## NbTiSi4 (F222)
PET-OMat-S (machine-learned potential) results
mean atomic volume: 14.5 Å³/atom